Calculated properties

crystal & system & functional & remark & energy of reaction with all species adsorbed separately [eV] \\
\hline
decomposition of *COH to *OH and *C on O-modified Ru(0001) (O adatom coverage 9.8 nm⁻²) & simulation cell of 1.02 nm² in the surface plane & r²SCAN+rVV10//rev-vdW-DF2 & not checked against measurements & 0.94 \\